NbMoS4 [R3m, rhombohedral], P = 4.5 GPa / HSE06+D3(BJ) / calculated band gap 0.00 eV
4H-Ag, uniaxial strain ε = -3% along [0001] / HSE06 / calculated band gap 0.00 eV; vs experiment: unstrained Ag (phase not stated): band gap = 0 eV (a metal, no gap)
P2O2Se [I4/mmm, tetragonal] / r2SCAN / calculated band gap 0.00 eV
LaMgGa [P6_3/mmc, hexagonal] / HSE06 / calculated band gap 0.00 eV
C8H9NSe [P-1] / HSE06+D3 / calculated band gap 3.10 eV
ZnSe [P6_3mc, hexagonal], uniaxial strain ε = -2.4% along [11-20] / HSE06 / calculated band gap 2.43 eV; vs experiment: unstrained ZnSe (F-43m): band gap = 2.6 eV (0 K)
NbSe2Cl2, 2D form, uniaxial strain εyy = +2%, y in-plane and ⊥ shortest lattice vector / PBEsol / calculated band gap 0.96 eV
NaScAg2Cl6 [R3], at 6 GPa / LDA (VWN) / calculated band gap 2.53 eV
Hf3Ti3Ni4Zn2 [I4/mmm], I4/mmm order with 100% unlike pairs / PBEsol / calculated band gap 0.00 eV
W3VSi8 [Cmmm, orthorhombic] / rev-vdW-DF2 / calculated band gap 0.00 eV
Ba5Si [P4/mmm, tetragonal] / HSE06 / calculated band gap 0.00 eV
Mo3Ni5 [Pmm2, orthorhombic] / HSE06 / calculated band gap 0.00 eV